DFT results

| formula | space group | system | experiment | functional | remark | electron band mass [mₑ] |
|---|---|---|---|---|---|---|
| monoclinic SnGeSi<sub>4</sub>N<sub>8</sub> | No. 6 | - | - | GFN1-xTB (tight binding) | - | 1.52 |
| Ag2CdSiSe4 | I-42m | - | - | HSE | - | 0.14 |
| monoclinic Na<sub>4</sub>MgSi<sub>2</sub>Se<sub>6</sub> | No. 5 | uniaxial [100] strain of -1% | - | HSE | doubtful | 0.44 |
| Ba4NiSbO8 | Cmmm | - | - | r²SCAN | - | 1.51 |
| C12H4F4At2O2 | P-1 | - | - | r2SCAN+D3(BJ) | doubtful | 2.90 |
| Pb2MgZn3S6 | Pm | on the lattice of Cd2MgZn3S6 | - | GLLB-SC | doubtful | 0.22 |
| fergusonite LuNbO<sub>4</sub> | - | uniaxial [010] strain of -1% | - | HSE12s+SOC | doubtful | 1.44 |
| AlPSiS | P3m1 | - | - | LDA+SOC | - | 0.56 |
| orthorhombic Cu<sub>2</sub>ZnSiS<sub>4</sub> | No. 31 | uniaxial [010] strain of +3% | - | GGA-PBEsol | - | 0.20 |
| triclinic C<sub>6</sub>H<sub>12</sub>N<sub>2</sub>S<sub>4</sub> | No. 2 | - | - | r2SCAN+D3(BJ) | doubtful | 0.64 |
| triclinic MgPb<sub>3</sub>TeS<sub>2</sub>Se | No. 1 | external pressure of 1.5 GPa | - | GGA-PBEsol | doubtful: the gap is so narrow that the bands may be inverted | 0.22 |
| Ba2TiOS3 | Immm | - | - | GGA-PBEsol | - | 0.88 |
| body-centered cubic Ar | - | - | Ar (solid, Fm-3m): electron mass = 0.45 m_e (from Wannier series of methyl iodide impurity, impurity absorption spectra) | HSEsol | - | 0.61 |
| orthorhombic KCO<sub>2</sub>H | No. 63 | - | - | mBJ | - | 2.40 |
| Au2Mo2O7 | P-1 | - | - | GGA-PBEsol | doubtful | 1.12 |
| Sr3HfMn2O9 | P-3m1 | - | - | rSCAN | doubtful | 0.58 |